Simulation summary

* Cs2LiAlAsP(010) surface in Cmce, orthorhombic: r2SCAN+rVV10 semilocal EA -0.25 eV, semilocal ionisation potential IP = E_vac − EV 1.36 eV
* Pb2UO5(001) surface in P21/c, monoclinic: r2SCAN+rVV10 (remark: a learned potential puts a cut that couldn't be used 0.14 J/m² lower) semilocal EA 2.92 eV, semilocal ionisation potential IP = E_vac − EV 4.80 eV